When Mn2NiPd (P4/mmm) is calculated with SevenNet-l3i5 (machine-learned potential) (remark: doubtful: it relaxed to a cell whose proportions differ from the given one's by over 8%), the formation energy referenced to the P4/mmm phases of MnPd and MnNi is 41.70 meV per atom.